Simulation summary

Task: estimate the HSE06 (partly with r²SCAN force constants) + T-matrix and Boltzmann transport result for Mn on C's site in 4H-SiC (P63mc) (4H polytype, quasi-cubic (k) C site, charge +1, 2 unpaired electrons, Mn relaxed off the site, like an interstitial beside a vacancy, no free-carrier scattering, averaged over directions) (remark: the same calculation in r2SCAN missed its lab check on dopants that give free carriers; the defect's scattering is probably a little low; leaves out scattering by the defect's spin or reorientation; from a small supercell, whose images affect the defect strongly).
Answer: threshold defect concentration (lowering the lattice thermal conductivity at 300 K by 10%) 1.5e+18 cm⁻³ and threshold defect concentration (lowering the lattice thermal conductivity at 300 K by 50%) 3.3e+19 cm⁻³

Q: What does PBEsol (partly with r²SCAN force constants) + T-matrix and Boltzmann transport give for Ge on Te's site in ZnTe (F-43m) (charge -2, no free-carrier scattering) (remark: the same calculation in r2SCAN missed its lab check on dopants that give free carriers; the defect's scattering is probably a little low; the change in the bonds probably reaches beyond the atoms calculated)?
A: The threshold defect concentration (lowering the lattice thermal conductivity at 300 K by 10%) is 3.5e+19 cm⁻³ and the threshold defect concentration (lowering the lattice thermal conductivity at 300 K by 50%) is 4.6e+20 cm⁻³.

Q: What does r²SCAN + T-matrix and Boltzmann transport give for As_i in rock-salt magnesium monoxide (charge -1, no free-carrier scattering) (remark: this method missed its lab check on dopants that give free carriers; the defect's scattering is probably a little low)?
A: The threshold defect concentration (lowering the lattice thermal conductivity at 300 K by 10%) is 8.9e+18 cm⁻³ and the threshold defect concentration (lowering the lattice thermal conductivity at 300 K by 50%) is 1.2e+20 cm⁻³.

Task: estimate the HSE06 (partly with r²SCAN force constants) + T-matrix and Boltzmann transport result for I_Ge in germanium-I (charge +1, no free-carrier scattering) (remark: the same calculation in r2SCAN missed its lab check on dopants that give free carriers; rough, as its electronic state depends on the k-points; the force constants are rough).
Answer: threshold defect concentration (lowering the lattice thermal conductivity at 300 K by 10%) 3.5e+18 cm⁻³ and threshold defect concentration (lowering the lattice thermal conductivity at 300 K by 50%) 6.6e+19 cm⁻³

Task: estimate the r²SCAN + T-matrix and Boltzmann transport result for interstitial Co in diamond cubic Si (Fd-3m) (charge +1, 2 unpaired electrons, no free-carrier scattering) (remark: this method missed its lab check on dopants that give free carriers; leaves out scattering by the defect's spin or reorientation).
Answer: threshold defect concentration (lowering the lattice thermal conductivity at 300 K by 10%) 6.7e+18 cm⁻³ and threshold defect concentration (lowering the lattice thermal conductivity at 300 K by 50%) 1.3e+20 cm⁻³

Task: estimate the PBEsol (partly with r²SCAN force constants) + T-matrix and Boltzmann transport result for Au_In in bixbyite diindium trioxide (#206) (S6-symmetric In site, neutral) (remark: the same calculation in r2SCAN missed its lab check).
Answer: threshold defect concentration (lowering the lattice thermal conductivity at 300 K by 10%) 7.9e+19 cm⁻³

Q: What does r²SCAN + T-matrix and Boltzmann transport give for As_Hf in m-hafnium(IV) oxide (charge +1, no free-carrier scattering, averaged over directions) (remark: this method missed its lab check on dopants that give free carriers; the defect's scattering is probably a little low; the host's anharmonic force constants fit less well than usual)?
A: The threshold defect concentration (lowering the lattice thermal conductivity at 300 K by 10%) is 5.9e+19 cm⁻³ and the threshold defect concentration (lowering the lattice thermal conductivity at 300 K by 50%) is 9.7e+20 cm⁻³.

Task: estimate the HSE06 (partly with r²SCAN force constants) + T-matrix and Boltzmann transport result for Br on O's site in beta-Ga2O3 (C2/m) (threefold (two octahedral Ga neighbors) O site, charge +1, no free-carrier scattering, averaged over directions) (remark: the same calculation in r2SCAN missed its lab check on dopants that give free carriers; the defect's scattering is probably a little low).
Answer: threshold defect concentration (lowering the lattice thermal conductivity at 300 K by 10%) 5.1e+19 cm⁻³ and threshold defect concentration (lowering the lattice thermal conductivity at 300 K by 50%) 9.4e+20 cm⁻³